- K2Au in I4/mcm: DFT-r2SCAN ρλ figure of merit along the worst transport axis 46.0 ×10⁻¹⁶ Ω m²
- RhZn2Al6 in P-62m: DFT-r2SCAN ρλ figure of merit along the worst transport axis 17.5 ×10⁻¹⁶ Ω m²
- Ta4Nb3Mo in P4/mmm: DFT-r2SCAN ρλ figure of merit along the worst transport axis 7.56 ×10⁻¹⁶ Ω m²
- NbGaSi in Cmcm: DFT-r2SCAN ρλ figure of merit along the worst transport axis 40.5 ×10⁻¹⁶ Ω m²
- Pd6Zn2Bi in C2/m: DFT-r2SCAN ρλ figure of merit along the worst transport axis 17.3 ×10⁻¹⁶ Ω m²
- β-MoNi4: DFT-r2SCAN ρλ figure of merit along the worst transport axis 12.5 ×10⁻¹⁶ Ω m²
- LiBa3Tc2O9 in P-3m1: DFT-r2SCAN ρλ figure of merit along the worst transport axis 81.6 ×10⁻¹⁶ Ω m²
- Fe3Pd4Cu2 in C2/m: DFT-r2SCAN ρλ figure of merit along the worst transport axis 15.8 ×10⁻¹⁶ Ω m², current spin polarisation P 58 %
- AuSn3Se2 in I4/mmm: r²SCAN+rVV10 ρλ figure of merit along the worst transport axis 18.1 ×10⁻¹⁶ Ω m²
- hexagonal Cu3P: DFT-r2SCAN ρλ figure of merit along the worst transport axis 75.0 ×10⁻¹⁶ Ω m²
- CaSc2Zn3 in P4/mmm: DFT-r2SCAN ρλ figure of merit along the worst transport axis 23.3 ×10⁻¹⁶ Ω m²
- Ba2AgAu3Ga4 in P-4m2: DFT-r2SCAN ρλ figure of merit along the worst transport axis 30.3 ×10⁻¹⁶ Ω m²